1. amorphous HfO₂ with 6.7 OH/nm², reaction [C4H4N]* + Hf(NMe2)4 → NMe2* + [C4H4N]Hf(NMe2)3 (Hf(NMe2)4 = tetrakis(dimethylamido)hafnium) at a full inhibitor layer of pyrrole (bound by pyrrole + OH* → C4H4N* + H2O; 3.3 per nm²), less one molecule per cell,, lateral cell area 1.19 nm², under 10 Pa of gas: transition-state theory on optB88-vdW//r2SCAN+rVV10 (remark: not checked against measurements; from a constrained structure, not a true saddle; one patch of a glass that a learned potential made; the products lie above the transition state; with estimated vibrations) log10(k/s⁻¹) from the adsorbed state at 250 °C -0.6
2. amorphous SiO₂ with 4.1 OH/nm², reaction O-[C8H11O2Si]* + HfCl4 → O-HfCl3* + [C8H11O2Si]Cl at a full inhibitor layer of trimethoxy(phenyl)silane (bound by SiPh(OMe)3 + H* → SiC8H11O2* + CH4O; 2.1 per nm²), lateral cell area 1.45 nm², under 10 Pa of gas: transition-state theory on rev-vdW-DF2//r2SCAN+rVV10 (remark: not checked against measurements; one patch of a glass that a learned potential made; the slab has a lower form; with estimated vibrations) log10(k/s⁻¹) from the adsorbed state at 250 °C -10.7
3. amorphous Si₃N₄ with surface densities of 4.3 NH₂ and 4.3 NH per nm², reaction [C2H3O2]* + Ru(EtCp)(dmpd) → dmpd* + [C2H3O2]Ru(EtCp) (Ru(EtCp)(dmpd) = (2,4-dimethylpentadienyl)(ethylcyclopentadienyl)ruthenium) at a full inhibitor layer of acetic acid (bound by AcOH + NH2* → C2H3O2* + NH3; 4.3 per nm²), less one molecule per cell,, lateral cell area 1.16 nm², under 10 Pa of gas: transition-state theory on rev-vdW-DF2//r2SCAN+rVV10 (remark: not checked against measurements; from a constrained structure, not a true saddle; its edge-sharing tetrahedra may be unusually reactive; one patch of a glass that a learned potential made; the slab has a lower form; with estimated vibrations) log10(k/s⁻¹) from the adsorbed state at 250 °C -33.4